AM05 predicts that β-Sn (remark: doubtful: it includes the strain energy of another functional's geometry) has an E − E(diamond structure) of 0.990 meV atom⁻¹.